Computed values

The (110) surface of L10 FePt (P4/mmm) (5.7 Å film) was studied in MEAM (force field), where its surface energy γ equals 2.8 J/m2.